{"formula": "monoclinic hafnium oxide", "sg": "P21/c", "case": "P substituting for O, at the O site with 4 Hf neighbors (average distance 2.20 Å), spin moment 0 μB in the +5 charge state and 1 μB in the +4 charge state, with the +5 charge state in a metastable structure", "xc": "r²SCAN", "remark": "it has rearranged away from the named sites; one charge is never the lowest (negative U); an unsure charge correction", "mass-weighted atomic displacement between the relaxed +5 and +4 charge states [amu^½ Å]": 6.81, "maximum atomic displacement between charge states +5 and +4 [Å]": 0.87}
{"formula": "Pt", "sg": "Fm-3m", "case": "adsorbed atomic H on the (111) surface, unreconstructed, with the A step (close-packed, with a square microfacet), on the vicinal (557) surface with terraces 13.6 Å wide, one H per 8.3 Å of step, with H in the terrace's middle, in an hcp hollow, bonded to 3 Pt of the terrace", "xc": "r²SCAN+rVV10 on rescaled PBEsol geometries", "remark": "not checked against measurements; a single point with large forces left, so relaxing it would change the energy", "energy relative to the most stable terrace site [eV]": 0.12}
{"formula": "zinc blende GaN with Zn on 16.7% of the cation sites and Ti on 16.7% of the cation sites", "case": "stress-free, one quasi-random Ga32Zn8Ti8N48 cell", "xc": "r²SCAN", "remark": "not checked against measurements", "relative energy with respect to the wurtzite phase [meV per formula unit]": 1.6}
{"formula": "bare C54-TiSi2(001)", "case": "surface Si atom (bonded to 2 Si and 2 Ti, and to N of the adsorbate; 1.1 Å above the adsorbate-free surface's top heavy atom) beside reacted Sn(NMe2)4 (split into C2H6NSn (on Si and Ti), 2 × C2H6N (on Ti) and C2H6N (on Si)), coverage 0.64 per nm²", "xc": "PBEsol ΔSCF on r²SCAN+rVV10 geometries", "remark": "its lab check passed, but had no case like this; the thin slab distorts; the surface is metastable, as it has a lower form; other products may be lower", "BE(Si 2p3/2) relative to the Fermi edge with single-line experimental calibration [eV]": 99.50, "silicon 2p3/2 core-electron binding energy shift (ΔCEBE) from the same level in the substrate [eV]": 0.35}
{"formula": "cubic indium oxide", "case": "Mg interstitial, charge state +2", "xc": "HSE06", "on-site IFC of Mg (softest axis) [eV/Å²]": 10.5, "on-site force constant of Mg along the intermediate principal axis [eV/Å²]": 10.5, "Mg self-force constant along the stiffest principal axis [eV/Å²]": 12.1}
{"formula": "BN", "sg": "F-43m", "case": "F on N's site, charge +2, no free-carrier scattering, 1e20 defects/cm³", "xc": "r²SCAN + T-matrix and Boltzmann transport", "remark": "this method missed its lab check on dopants that give free carriers; the defect's scattering is probably a little low", "average inverse relaxation time for phonon-defect scattering at 3 THz (force-constant change ΔK only) [ns⁻¹]": 0.55, "average inverse relaxation time for phonon-defect scattering at 4 THz (force-constant change ΔK only) [ns⁻¹]": 2.2, "average inverse relaxation time for phonon-defect scattering at 6 THz (force-constant change ΔK only) [ns⁻¹]": 42, "average inverse relaxation time for phonon-defect scattering at 8 THz (force-constant change ΔK only) [ns⁻¹]": 310, "average inverse relaxation time for phonon-defect scattering at 12 THz (force-constant change ΔK only) [ns⁻¹]": 26, "average inverse relaxation time for phonon-defect scattering at 16 THz (force-constant change ΔK only) [ns⁻¹]": 85}
{"formula": "gas-phase reaction CoCp(C2H4)2 → CoCp(C2H4) + C2H4", "xc": "a collision-limit estimate on r²SCAN-D4//PBE0-D3(BJ)", "remark": "not checked against measurements", "upper-bound log10 k(p→∞) at 200 °C, with k in s⁻¹": 7.6, "upper-bound log10 k(p→∞) at 300 °C, with k in s⁻¹": 9.6, "upper-bound log10 k(p→∞) at 400 °C, with k in s⁻¹": 11.0}
{"formula": "interstitial O at the asymmetric 35.4° grain boundary (1 -4 1)/(-11 -4 5) (Σ27) in fcc Rh", "case": "site ranked 75 of 146 from the most stable by a learned potential, 1.09 solute atoms per nm²", "xc": "LAK + Landauer transport", "remark": "the same calculation in r2SCAN missed its lab check on pure metals' clean boundaries", "solute-induced increase in specific grain boundary resistance [fΩ m²]": 0.031, "resistance–area product (RA) [fΩ m²]": 0.463, "average reflection probability R for electrons incident from the (1 -4 1) grain [%]": 52.6, "average reflection probability R for electrons incident from the (-11 -4 5) grain [%]": 52.2, "Landauer conductance per unit area [×10¹⁵ S/m²]": 1.132}
{"formula": "bare Ru(0001)", "case": "reaction C5HF6O2* + H2O → Hhfac + OH* at a full inhibitor layer of hexafluoroacetylacetone (enol) (bound by Hhfac → C5HO2F6* + ½ H2; 2.5 per nm²), 1.57 nm² cell", "xc": "r²SCAN+rVV10", "remark": "this method missed its lab check on layers' densities and losses", "ΔETS (vs. separated reactants) [eV]": -0.19, "reaction energy from the separated reactants to the adsorbed products [eV]": -0.20, "ΔE_rxn (separated reactants → separated products) [eV]": 1.59, "by-product desorption energy [eV]": 1.78}
{"formula": "Si(OEt)4 adsorbed on Ge(100)-(2×1), with one H on each dimer atom", "case": "not dissociated, surface concentration 0.78E14 cm-2", "xc": "ωB97M-V//r²SCAN+rVV10", "remark": "not checked against measurements", "E_ads (negative for stable adsorption) [eV]": -0.68}
{"formula": "the first intermediate in the aqueous cleavage of the Si-N bond of Si(NHSiH3)2F-NHSiH3 (a cluster model of silicon nitride) by water (helped by HF)", "case": "3 further explicit waters, etchant at 1 mol/L, associative path; at this point: adduct", "xc": "ωB97M-V/SMD//B3LYP-D4", "WBI(Si–N_leaving)": 0.64, "net atomic charge of the silicon centre from intrinsic atomic orbitals [e]": 1.77, "IAO partial charge of the leaving nitrogen atom [e]": -1.09, "Wiberg bond index of the newly formed Si–O bond": 0.41}
{"formula": "silicon-rich hydrogenated amorphous silicon nitride (SiN:H) with 13% H (modelled as Si52N56H16)", "case": "reaction Si-Si + H2O → Si-OH + H-Si of one molecule with one Si-Si bond, mean over 3 typical bonds", "xc": "r²SCAN+rVV10", "remark": "barely checked against measurements; the glass is a bond-switching model; probably about 0.2 eV too low, to judge by coupled cluster on molecules; many such bonds gave no path; at some sites the attacked bond doesn't fully break", "transition-state energy relative to the gas-phase molecule and pristine glass [eV]": 1.57, "activation energy Ea from the lowest-energy pre-reaction state at the bond [eV]": 1.53}
{"formula": "pseudomorphic Ir film on Ru(0001)", "xc": "r²SCAN+rVV10", "remark": "this method missed its lab check on wetting", "per-atom energy of deposited monolayer 1 relative to the unstrained bulk metal (negative if the film wets the substrate) [eV]": -0.27, "per-atom energy of added monolayer 2 with the unstrained bulk metal as zero [eV]": 0.10, "per-atom energy of added monolayer 3 with the unstrained bulk metal as zero [eV]": 0.03, "change in surface free energy from the first ML at 0 K, with the metal chemical potential set to the bulk metal [J/m²]": -0.70, "energy released per atom on forming the first monolayer from free gas-phase atoms (positive if exothermic) [eV]": 7.85, "energy per atom to bury the first monolayer beneath the top substrate layer [eV]": 0.31}
{"formula": "the reaction CH3NHCH2* → CH3NHCH* + H* on Ni-terminated δ-Ni2Si(100) (axes b < a < c)", "xc": "r²SCAN+rVV10//rev-vdW-DF2", "remark": "the same calculation in rev-vdW-DF2 missed its lab check", "transition-state energy relative to the adsorbed reactant [eV]": 0.75}
{"formula": "NbPtSi", "sg": "Pnma", "case": "at the r2SCAN equilibrium geometry, lattice constants ordered b < a < c", "xc": "PBEsol + Boltzmann transport with a constant relaxation time", "remark": "the same calculation in r2SCAN missed its lab check on Hall coefficients for a constant mean free path", "ordinary RH at 295 K (H ∥ a, low-field limit, negative if electron-like) [×10⁻¹⁰ m³/C]": -3.31, "ordinary low-field Hall coefficient RH for B ∥ b at 295 K (negative for electrons) [×10⁻¹⁰ m³/C]": -7.07, "low-field ordinary Hall coefficient RH at 295 K for B ∥ c [×10⁻¹⁰ m³/C]": 1.64, "ordinary RH at 295 K (low-field limit, directional average, negative if electron-like) [×10⁻¹⁰ m³/C]": -2.91}
{"formula": "W (110), bare", "case": "reaction HBpin → C6H12BO2* + H* (by C-H scission; HBpin = pinacolborane), lateral cell area: 1.13 nm²", "xc": "optB88-vdW//r²SCAN+rVV10", "remark": "not checked against measurements", "reaction energy from the separated reactants to the adsorbed products [eV]": -2.11}
{"formula": "3C-silicon carbide", "sg": "F-43m", "case": "B substituting for C next to a H interstitial, ground-state configuration in each charge state", "xc": "r²SCAN", "remark": "not checked against measurements", "relaxation volume in charge state +1 with the Fermi level at the valence band maximum [Å^3]": 6.3, "charge-state +1 relaxation volume, Fermi level pinned to the conduction band edge [Å^3]": 5.9, "(dE_f/dε_∥)_min over orientations, (001) biaxial strain, tension positive, q = +1, EF = E_VBM [meV/%]": -134, "biaxial strain coefficient of the defect formation energy ((001) plane, tensile positive), highest value over all orientations, charge state +1, Fermi energy at the valence-band edge [meV/%]": -114, "dE_f/dε for uniaxial stress ∥ [110] (ε > 0 in tension, q = +1, EF = E_VBM, min. over orientations) [meV/%]": -119, "max. dE_f/dε over orientations (uniaxial stress ∥ [110], tensile ε > 0, q = +1, EF = E_VBM) [meV/%]": -24}
{"formula": "cubic BAs", "sg": "F-43m", "case": "C on As's site, charge -1, no free-carrier scattering, 1e20 defects/cm³", "xc": "HSE06 (partly with r²SCAN force constants) + T-matrix and Boltzmann transport", "remark": "the same calculation in r2SCAN missed its lab check on dopants that give free carriers; from a small supercell, whose images affect the defect strongly", "300 K lattice thermal conductivity with phonon MFPs boundary-limited to 20 nm [W/m·K]": 19.9, "300 K lattice thermal conductivity with phonon MFPs boundary-limited to 100 nm [W/m·K]": 57.9, "300 K lattice thermal conductivity with phonon MFPs boundary-limited to 1000 nm [W/m·K]": 136}
{"formula": "polar orthorhombic (Pca21) ZrO2 with La on 6.25% of the cation sites, compensating vacancies on 1.56% of the O sites and uncompensated vacancies on 3.12% of the O sites", "case": "stress-free, one quasi-random Zr30La2O61 cell", "xc": "HSE06", "remark": "not checked against measurements", "bulk modulus (Voigt–Reuss–Hill average) [GPa]": 189, "Hill average of the shear modulus, μH [GPa]": 95}
{"formula": "polar orthorhombic (Pca21) Hf0.5Zr0.5O2 with Fe on 6.25% of the cation sites and compensating vacancies on 1.56% of the O sites", "case": "fully relaxed at zero stress, one Hf15Zr15Fe2O63 special quasirandom structure, uniform switching path that exchanges the polar and spacer layers", "xc": "PBEsol", "remark": "not checked against measurements", "energy difference between the reversed and initial states at fixed dopant positions [meV per formula unit]": 13.2, "spontaneous polarization Ps (half the switched charge along c) [μC/cm²]": 49.4}
{"formula": "2H-molybdenum disulfide", "sg": "P63/mmc", "case": "Zn interstitial", "xc": "DD-RSH-CAM", "remark": "a further charge may be stable; a lower state may be missing; this method missed its lab check", "most positive thermodynamically stable charge state [e]": 2, "lowest stable charge state q [e]": 0.00}
{"formula": "reaction between adsorbed Rh(CH3CH(CH2)CH3)(PF3)2 and adsorbed atomic hydrogen giving adsorbed Rh(PF3)2 and CH3CH(CH3)CH3 on the (110) surface of RhAl terminated by aluminum and rhodium", "xc": "optB88-vdW//rev-vdW-DF2", "remark": "this method puts whole depositions too far uphill", "ΔEr (each adsorbed species calculated separately) [eV]": -0.92}
{"formula": "oxygen vacancy with 2 incorporated hydrogen atoms near the interface of amorphous Al2O3 on amorphous InGaZn4O7", "case": "d_int = 2.2 Å (in a-InGaZn4O7, from interface #1)", "xc": "HSE06", "remark": "one site in one model; a metastable level; the glass itself may hold the carrier; this method missed its lab check", "(+1/0) charge transition level above the VBM of amorphous InGaZn4O7 [eV]": 0.72}
{"formula": "aqueous cleavage of the Si-O bond of Si(CH3)2-O in the ring Si(CH3)2O(SiH2O)2 (a cluster model of a low-k organosilicate) by water (helped by H3PO4)", "case": "reactants plus 3 explicit H2O, etchant conc. 1 M, direct non-adduct route", "xc": "ωB97M-V/SMD//B3LYP-D4", "remark": "this method missed its lab check", "ΔG‡(25 °C, largest rise from reactants or any earlier minimum) [kJ mol⁻¹]": 93.2, "log10 of the reaction rate per bond in 1/s from the Eyring equation at 25 °C with 1 M etchant": -3.5, "decimal logarithm of the second-order Eyring rate coefficient per bond in dm³ mol⁻¹ s⁻¹ at 25 °C and infinite dilution": -3.5}